First-principles data

Crystal  Case  Theory  Remark  Result
Fm-3m ThSe(100) on P-3m1 Hf2N2S(0001)  -  r2SCAN+rVV10  -  shortest distance across 2.38 Å; interface dipole -1.61 eV
Pd(001) on HfGeO4(001) (scheelite structure)  -  r2SCAN+rVV10  -  spacing 2.02 Å
c-BN(001) contacted by NiAl  -  r2SCAN with HSE06 band edges  this method failed its lab check  electron barrier 2.72 eV; hole barrier 3.06 eV
Cmcm LaRh(010) on I4/mmm Ca2ZnN2(001)  -  r2SCAN+rVV10  this method failed a lab check: work of separation  work of separation 0.93 J/m²
Zn$_{0.4375}$Mg$_{0.5625}$Te–CdS$_{0.1875}$Se$_{0.3125}$Te$_{0.5}$ heterointerface, strained to ZnTe (001)  -  HSE06+SOC  -  electron barrier from the first layer into the second -1.296 eV; hole barrier from the first layer into the second -0.029 eV; calculated first layer's gap 2.481 eV; calculated second layer's gap 1.155 eV
hexagonal YB$_2$(10$\bar{1}$0)/orthorhombic LiB$_3$O$_5$(210) interface  -  r2SCAN+rVV10  -  shortest distance across 1.39 Å
largely disordered OsZr gate electrode on a-ZrO$_2$  -  r2SCAN with HSE06 band edges  a learned potential made the glass; doubtful  hole barrier 4.079 eV
cubic antiperovskite Ca$_3$PN(100) contacted by cubic CoSi(100)  -  r2SCAN+rVV10 with HSE06 band edges  this method failed a lab check: a barrier's change between two metals on one substrate  electron barrier 1.22 eV; hole barrier 0.40 eV
monoclinic NdS$_2$(100) contacted by orthorhombic RuB$_2$(110)  -  r2SCAN+rVV10 with HSE06 band edges  this method failed a lab check: a barrier's change between two metals on one substrate; 4f levels left out  electron barrier -0.27 eV; hole barrier 1.29 eV
Hg0.125Cd0.875S0.125Te0.875/Hg0.625Cd0.375Te on CdTe(001)  -  HSE06+SOC  -  electron barrier from the first layer into the second -0.426 eV; hole barrier from the first layer into the second -0.252 eV; calculated first layer's gap 0.888 eV; calculated second layer's gap 0.210 eV
Sn in place of Ga at the interface of Pt(001) on GaAs(001)  0.78×10¹⁴ per cm²  r2SCAN meta-GGA  an idealized interface; this method failed its lab check on Si and Ge  shift of the electron barrier (doped less clean) 0.08 eV
cubic Ba$_3$SnO(110)/tetragonal PdS(110) interface  -  r2SCAN+rVV10  -  shortest distance across 2.55 Å; interface dipole -3.94 eV